Simulation summary

- amorphous In-Ga-Zn oxide (In:Ga:Zn = 1:4:1), Ga atom (bonded to 4 O; 3.28 Å from the defect) at an O vacancy (charge 0; the missing O was bonded to 1 In, 1 Ga and 1 Zn; nearest metals Ga at 1.5 Å, In at 1.8 Å, Zn at 2.5 Å, Ga at 3.3 Å and Ga at 3.5 Å): HSE06 on r2SCAN geometries (remark: such values missed their lab check; a learned potential made the glass) NQCC C_Q for Ga-71 -20.5 MHz
- a-In–Ga–Zn–O with cation ratio In:Ga:Zn = 2:3:1, Ga atom (bonded to 4 O; 3.19 Å from the defect) at interstitial H (charge -1; as H on metal; nearest metals Ga at 1.9 Å, In at 1.9 Å, Ga at 3.0 Å, Ga at 3.2 Å and Ga at 3.3 Å): LAK on r2SCAN geometries (remark: such values missed their lab check; a learned potential made the glass; usually not the lowest form at this charge) NQCC C_Q for Ga-71 13.4 MHz
- amorphous InGaZnO4 (cooled at 270 K/ps), Ga atom (neighbours O at 1.87, 1.87 and 1.91 Å; H at 1.51 Å; nearest metal In at 2.96 Å; 1.51 Å from the defect) at an O vacancy with one H 4.0 Å away (charge -1; as H on metal; the missing O was bonded to 2 In and 1 Ga; the metals nearest to the vacant site are Zn at 1.7 Å, In at 2.0 Å, In at 2.5 Å, Zn at 3.0 Å and Ga at 3.5 Å): LAK on r2SCAN geometries (remark: such values missed their lab check; a learned potential made the glass; it may ionize in a larger cell; metals trap two of the electrons, and in HSE06 such forms are almost never as stable as charge +1) NQCC C_Q for Ga-71 -38.9 MHz, quadrupolar asymmetry 0.34
- amorphous indium gallium oxide with an atomic In:Ga ratio of 1:5, Ga atom (bonded to 5 O; 3.98 Å from the defect) at interstitial H (charge -1; as H on metal; nearest metals Ga at 1.7 Å, In at 1.8 Å, Ga at 2.3 Å, In at 2.8 Å and Ga at 3.6 Å): DFT-r2SCAN (remark: such values missed their lab check; a learned potential made the glass; usually not the lowest form at this charge) NQCC C_Q for Ga-71 -15.2 MHz, quadrupolar asymmetry 0.87
- amorphous indium gallium oxide with an atomic In:Ga ratio of 1:2, Ga atom (bonded to 4 O; 2.60 Å from the defect) at interstitial H (charge +1; as a hydroxyl; nearest metals Ga at 2.6 Å, Ga at 2.6 Å, Ga at 2.7 Å, Ga at 3.1 Å and In at 3.3 Å): HSE06 on r2SCAN geometries (remark: such values missed their lab check; a learned potential made the glass; includes a lasting rearrangement of the glass) NQCC C_Q for Ga-71 -29.4 MHz
- amorphous gallium zinc oxide with an atomic Ga:Zn ratio of 1:5, Ga atom (neighbours O at 1.81, 1.83 and 1.86 Å; H at 1.64 Å; nearest metal Zn at 2.88 Å; 1.64 Å from the defect) at an O vacancy holding two H (charge +2; as one H on metal and a hydroxyl; the missing O was bonded to 1 Ga and 3 Zn; nearest metals Ga at 1.7 Å, Zn at 2.1 Å, Zn at 2.1 Å, Zn at 2.3 Å and Zn at 3.4 Å): LAK on r2SCAN geometries (remark: such values missed their lab check; a learned potential made the glass) NQCC C_Q for Ga-71 10.5 MHz, quadrupolar asymmetry 0.38
- amorphous Ga-Zn oxide (Ga:Zn = 5:1), Ga atom (bonded to 4 O at 1.82 to 1.89 Å), defect-free, quenched sample 8: DFT-r2SCAN (remark: such values missed their lab check; a learned potential made the glass) NQCC C_Q for Ga-71 13.9 MHz, quadrupolar asymmetry 0.23
- amorphous indium gallium oxide with an atomic In:Ga ratio of 1:1, Ga atom (neighbours O at 1.85, 1.91 and 1.93 Å; H at 1.57 Å; nearest metal Ga at 3.00 Å; 1.57 Å from the defect) at an O vacancy holding one H (charge +1; as H on metal; the missing O was bonded to 1 In and 2 Ga; nearest metals Ga at 1.9 Å, In at 2.3 Å, Ga at 2.8 Å, In at 3.5 Å and In at 3.6 Å): HSE06 on r2SCAN geometries (remark: such values missed their lab check; a learned potential made the glass) NQCC C_Q for Ga-71 -28.3 MHz, quadrupolar asymmetry 0.24
- amorphous Ga-Zn oxide (Ga:Zn = 2:1), Ga atom (bonded to 4 O; 3.00 Å from the defect) at an O vacancy holding two H (charge 0; as two H on metals; the missing O was bonded to 2 Ga and 1 Zn; nearest metals Ga at 1.7 Å, Zn at 1.8 Å, Ga at 2.1 Å, Ga at 3.0 Å and Ga at 3.3 Å): HSE06 on r2SCAN geometries (remark: such values missed their lab check; a learned potential made the glass) NQCC C_Q for Ga-71 13.8 MHz
- amorphous gallium zinc oxide with an atomic Ga:Zn ratio of 1:2, Ga atom (bonded to 4 O at 1.84 to 1.88 Å), sample 4, generated by quenching, no defect introduced: DFT-r2SCAN (remark: such values missed their lab check; a learned potential made the glass) NQCC C_Q for Ga-71 -17.9 MHz, quadrupolar asymmetry 0.71
- Ga$_2$O$_3$ (amorphous), Ga atom (bonded to 4 O at 1.84 to 1.87 Å), sample 7, generated by quenching, no defect introduced: DFT-r2SCAN (remark: such values missed their lab check; a learned potential made the glass) NQCC C_Q for Ga-71 -11.0 MHz, quadrupolar asymmetry 0.53
- amorphous gallium zinc oxide with an atomic Ga:Zn ratio of 1:1, Ga atom (bonded to 4 O; 3.20 Å from the defect) at an O vacancy holding two H (charge +2; as one H on metal and a hydroxyl; the missing O was bonded to 2 Ga and 1 Zn; nearest metals Zn at 1.7 Å, Ga at 1.8 Å, Ga at 3.0 Å, Ga at 3.1 Å and Ga at 3.6 Å): LAK on r2SCAN geometries (remark: such values missed their lab check; a learned potential made the glass; includes a lasting rearrangement of the glass) NQCC C_Q for Ga-71 -9.4 MHz